NaCl-type MgO, (111) film clamped to the lattice of NbN, space group R-3m, pseudocubic axes a ≤ b ≤ c, single domain at 0 K and fixed strain by r²SCAN+rVV10 with its own Born charges and ε∞ (remark: not checked against measurements; r2SCAN+rVV10 misses the rise in permittivity seen in real (Be,Mg)O films) → static permittivity along a 12.3, static permittivity along b 12.3, static permittivity along c 12.3
CaGeO3 in its perovskite form, monodomain Pnma crystal, T = 0 K, strain clamped at the stress-free state, pseudocubic axes with a ≤ b ≤ c by LDA → static permittivity along a 17.9, static permittivity along b 17.4, static permittivity along c 17.4
perovskite GdScO3, stress-free, space group Pnma, pseudocubic axes a ≤ b ≤ c, single domain at 0 K and fixed strain by LDA → static permittivity along a 25.9, static permittivity along b 23.0, static permittivity along c 23.0
perovskite TbScO3, stress-free, space group Pnma, pseudocubic axes a ≤ b ≤ c, single domain at 0 K and fixed strain by PBEsol → static permittivity along a 24.1, static permittivity along b 24.1, static permittivity along c 29.9